Simulation summary

Ir2Co3Ni (C2/m), +2.4% uniaxial strain along [001], other dimensions held
functional: DFT (PBEsol)
density of states within about 0.2 eV of the Fermi energy: 1.339 states/eV per atom
spin polarization near the Fermi level: -19.31 %
maximum local spin moment: 1.648 Bohr magnetons
strain energy per atom: 8.531 meV atom⁻¹
uniaxial stress (+ tensile, − compressive): 9.460 GPa

HfTa3N4 (R-3m), at 2 GPa
functional: SCAN
density of states within about 0.2 eV of the Fermi energy: 0.383 states/eV per atom

Co2AgCu2 (C2/m), +2% uniaxial strain along [001]
functional: WC
density of states within about 0.2 eV of the Fermi energy: 0.918 states/eV per atom
spin polarization near the Fermi level: -65.71 %
maximum local spin moment: 1.653 Bohr magnetons

Ni2GeSi (Pmm2), +1% uniaxial strain along [100]
functional: PBE+D2
density of states within about 0.2 eV of the Fermi energy: 0.321 states/eV per atom
avg. Fermi velocity vF: 5.805 10⁵ m/s